Calculated properties

At the HSE06 (relaxed in HSE06) + transition-state theory with r2SCAN prefactors level, an O vacancy in amorphous In-Ga-Zn oxide (In:Ga:Zn = 10:1:1) (177-atom sample no. 7) (remark: a learned potential made the glass; not checked against measurements; the highest saddle's energy is only estimated; corrected for the glass's own relaxation) shows a log10 of the effective defect diffusivity in cm²/s at 300 °C, Fermi level at the conduction band minimum, including trapping at charge 0 of -12.1 and a log10 of the effective defect diffusivity in cm²/s at 400 °C, Fermi level at the conduction band minimum, including trapping at charge 0 of -10.6.
At the r2SCAN on r2SCAN+rVV10 geometries level, a C atom (bonded to 3 H and C) of intact adsorbed EtSH on p(2×2) asymmetric-dimer reconstruction of clean Si(100) (surface coverage 0.85 nm⁻²) (remark: at best metastable, as a reacted form is lower) shows a net Bader charge of the carbon atom in the ground state of 0.08 e, a Bader atomic charge q(C) in the core-hole final state, hole charge counted of -1.12 e and a change in adsorbate Bader electron population from the ground state to the core-hole state (overestimates electron transfer) of 0.21.
According to LAK on r2SCAN geometries, the P63mc phase of ZnO incorporating 1.2×10²¹ Mo atoms per cm³ in place of 2.78% of its Zn atoms (periodic doping, neutral charge state, lattice vectors held at pristine r2SCAN values, 3m symmetry at the dopant, SOC off) (remark: the same calculation in HSE06 missed its lab check) has an optical effective mass along the c axis (undoped host, rigid bands, same electron concentration) of 0.549 m₀ and an optical effective mass perpendicular to the c axis (undoped host, rigid bands, same electron concentration) of 0.567 m₀.
At the ωB97M-V//ωB97X-D3(BJ) level, the gas-phase dissociation InEtCl⁺ → InCl + C2H5⁺ (remark: not checked against measurements) shows a 0 K dissociation energy of 1.62 eV.
According to detailed balance with unit sticking on r2SCAN+rVV10//rev-vdW-DF2, adsorbed TiCl4 on the Si termination of C49-TiSi2(021) (indexed with a < c < b) (remark: the same calculation in rev-vdW-DF2 missed its lab check on binding energies) has a log10 of the rate constant for desorption in s⁻¹ at 200 °C of 11.5, a log10 of the rate constant for desorption in s⁻¹ at 300 °C of 12.1 and a log10 of the rate constant for desorption in s⁻¹ at 400 °C of 12.5.
At the ωB97M-V/C-PCM//B3LYP-D4 level, the wet chemical oxidation of the Si-Ge bond in SiGe (cluster model Si(GeH3)(OH)2-GeH3) by aqueous H2O2 (reactants plus 3 explicit H2O, etchant conc. 1 M, multistep oxidative route) (remark: this method missed its lab check; the change with temperature is unreliable; ωB97M-V's barriers for Ge and SiGe are far above those from measured etch rates) shows a lg(k/s⁻¹) per bond from Eyring theory at 80 °C and c(etchant) = 1 mol/L of -3.7.
At the ωB97X-D3(BJ) level, gaseous V(NH2) (name: amidovanadium) shows a r(V-N) of 1.879 Å.
At the ωB97M-V/SMD//B3LYP-D4 level, Si-Si cleavage by F⁻(aq) in SiGe modeled as the SiH(GeH3)(SiH3)-SiH3 cluster (microsolvated by 3 extra waters, 1 mol/L etchant, associative route) (remark: this method missed its lab check) shows a Gibbs free energy of activation ΔG‡ at 25 °C for the greatest climb from the reactants or any previously reached minimum of 110.8 kJ/mol, a lg(k/s⁻¹) per bond from Eyring theory at 25 °C and c(etchant) = 1 mol/L of -6.6 and a log10 of the dilute-limit bimolecular TST rate constant per bond in M⁻¹ s⁻¹ at 25 °C of -6.6.
According to ωB97M-V//PBE0-D3(BJ), the gas-phase reaction Ru(iPr-amd)2(CO)2 + H2 → RuH(iPr-amd)(CO)2 + HiPr-amd (iPr-amd: N,N'-diisopropylacetamidinato) (remark: not checked against measurements; oxidative addition wasn't searched) has an enthalpy of activation, ΔH‡, at T = 298 K for a single step, with separated reactants as the zero of enthalpy of 120.7 kJ/mol, a Δ‡G (one step, 298 K, 1 bar, from separated reactants) of 157 kJ/mol, a Δ‡G (one step, 500 K, 1 bar, from separated reactants) of 181 kJ/mol and a Δ‡G (one step, 700 K, 1 bar, from separated reactants) of 204 kJ/mol.
According to RPBE-D3//r2SCAN+rVV10, the β-Si3N4(0001) surface bearing 6.0 NH2 and 6.0 NH per nm², with adsorbed HI (coverage 0.67 per nm², reacted: split into I (unbound) and H (on N), 1 I-H bond opened) (remark: not checked against measurements; other products may be lower) has an E_ads for reactive adsorption from the gas phase (negative if exothermic) of -1.24 eV.
According to ωB97X-D3(BJ), gaseous GaF3⁺ (doublet, cation of: gallium trifluoride) has an E_ZPE of 0.153 eV.
According to PBE0-D3(BJ)/SMD//B3LYP-D4 with 12 explicit outer waters, [Ba(H2O)9]²⁺ + C3H2O4²⁻ = [Ba(C3H2O4)(H2O)6] + 3 H2O (aqueous) (ligand, in any protonation state: malonate) (remark: the same calculation in ωB97M-V/SMD missed its lab check; the method's mean absolute error on like measurements is 2.2 log units) has a binding constant expressed as log10 K at 25 °C of 2.3.
According to PBEsol on r2SCAN geometries, glide by [010] on the (001) slip plane of iridium monosilicide [#62] (glide-plane interlayer distance 0.80 Å, b the shortest and c the longest cell axis) (remark: not checked against measurements) has an unstable stacking fault energy γ_usf with relaxation only normal to the slip plane of 2724 mJ/m².
At the PBEsol ΔSCF on r2SCAN+rVV10 geometries level, a Cl atom (bonded to Hf of the surface) of reacted SiCl4 (split into Cl3Si (on O) and Cl (on Hf)) on amorphous HfO2 with a surface OH density of 6.7 nm⁻² (surface coverage 0.84 nm⁻²) (remark: its lab check passed, but had no case like this; one small patch, and a learned potential made the glass; other products may be lower) shows a binding energy Eb of the chlorine 2p3/2 level with respect to the vacuum level of the surface without adsorbates (calibrated to one measured line) of 202.23 eV.
At the LAK + Boltzmann transport level, V-terminated C40 VSi2(10-10) with a flat, clean surface (terminated with the top layer 0.64 Å above the next ((Si)) layer, (1×1) surface cell) (remark: the same calculation in r2SCAN missed its lab check on pure metals) shows a diffuse scattering fraction 1 - p (0 for specular scattering) of 0.427, a Δρ·d per surface, thick-film limit, averaged over current directions of 12.51 μΩ cm nm, a (ρ_film − ρ0)·t/2 for a thick film with two identical surfaces, j ∥ [1-210] of 15.16 μΩ cm nm, a (ρ_film − ρ0)·t/2 for a thick film with two identical surfaces, j ∥ [0001] of 9.86 μΩ cm nm, a fraction of drift momentum lost in electron scattering, 1 - p, before relaxation (0 if specular) of 0.428 and a dρ/d(1/t) per surface in the thick-film limit for specularity parameter p = 0 of 29.31 μΩ cm nm.
At the r2SCAN-D4/SMD//B3LYP-D4 level, the breaking of the Si-Ge bond in a cluster model of SiGe, Si(GeH3)(OH)2-GeH3, on reaction with HCl in the aqueous phase (3 additional explicit water molecules, 1 M preassociated etchant, direct pathway without adduct formation) (remark: this method missed its lab check) shows a ΔG of the reactant complex vs. separated reactants (25 °C) of 9.5 kJ/mol, a G_rel of the first TS (Si-Cl forming, Si-Ge breaking) at 25 °C, referenced to the free reactants of 96.8 kJ/mol, a free energy at 25 °C of the bond-cleaved intermediate with a new group on the centre, relative to the isolated reactants of 74.3 kJ/mol, a Gibbs energy ΔG at 25 °C of transition state 2 (2 hydrogen transfers) referenced to infinitely separated reactants of 68.7 kJ/mol and a Gibbs free energy of the product complex relative to the separated reactants at 25 °C of -47.0 kJ/mol.
According to PBEsol on rescaled r2SCAN geometries, I in an interstitial position (I_i) in titanium mononitride [#225] (most stable configuration, I on the site of a displaced N atom, 6 Ti and 13 N neighboring I, host N left off lattice positions, relative to I2 gas) (remark: not checked against measurements; the small cell strains the interstitial, raising its energy) has a solution energy E_sol excluding zero-point energy of 14.22 eV and a solution energy including r2SCAN zero-point energy of 14.26 eV.
According to r2SCAN+rVV10, anatase TiO2 with 1 Ca for Ti and 1 O vacancy in 8 formula units (lowest arrangement found, stress-free) (remark: this method missed its lab check; the anatase cell is probably only metastable; these methods wrongly put other TiO2 phases below rutile) has an energy difference ΔE relative to the rutile structure of -40.8 meV per formula unit.
At the rev-vdW-DF2 level, a stack of WS2, MoS2 and WS2 (bottom to top) in AbA BcB CaC stacking (sites lettered from the bottom, anions in capitals, strained to a common lattice) (remark: not checked against measurements) shows a calculated bandgap of 1.09 eV.
According to RPBE, solute N at the Σ11 (332) [1-10] symmetric tilt boundary of a bcc Mo bicrystal (solute concentration per unit boundary area: 1.07 nm⁻²) (remark: the same calculation in r2SCAN missed its lab check) has a most negative segregation energy among the sites, from the most stable site in bulk Mo (negative = attractive) of -2.09 eV.
According to ωB97M-V without VV10//ωB97X-D3(BJ), gaseous MoO2Cl(NH2) (name: amidochlorodioxomolybdenum) has an electric dipole moment of 3.77 D.
At the r2SCAN+rVV10 level, a C atom (in C2H5Zn; bonded to 2 H, C and Zn) of reacted ZnEt2 (split into C2H5Zn (on Ru) and C2H5 (on Ru)) on bare RuAl(110) (coverage 1.00 per nm²) (remark: other products may be lower) shows a d(C–H) of 1.09 Å, a C–C bond length of 1.53 Å, a d(C–Zn) of 1.96 Å and a height above the topmost non-hydrogen atom of the adsorbate-free surface of 3.9 Å.
At the rev-vdW-DF2 level, the reaction cyclo[CCHCHCHCH]* → cyclo[CCCHCHCH]* + H* on Al-terminated Al3Ti(110) shows a dTS(C-H), breaking bond of 1.39 Å, a transition-state imaginary-mode wavenumber with immobile slab atoms, sign dropped of 625 cm⁻¹, a total net Bader charge of the adsorbed species in the TS geometry of -2.08 e and a ΔE_ZPE‡ for the forward reaction of -0.18 eV.
According to r²SCAN, a near-interface V_O at the 4H-SiC(11-20)/SiO2 interface (d = 0.6 Å from interface 2 into a-SiO2, first shell 1 C / 1 Si) (remark: one site in one model; the same calculation in HSE06 missed its lab check) has a (+1/0) charge transition level above the VBM of 4H-SiC of 0.73 eV.